With r²SCAN+rVV10, we obtain for the reaction O-Mg(C5H5)* + H2O → O-Mg(OH)* + CpH (co-reactant's ligand exchange; following O-H* + MgCp2 → O-Mg(C5H5)* + CpH; the grafted Mg is bonded to two O and one OH of the surface) on hydroxylated monoclinic-phase HfO2(-111) at 2.3 terminal plus 2.3 bridging OH per nm² (1.31 nm² cell) (remark: the saddle covers only a later part of the step) a zero-point correction to the activation barrier (from the adsorbed state) of -0.16 eV and a zero-point correction to the transition-state energy (relative to the separated reactants) of -0.04 eV.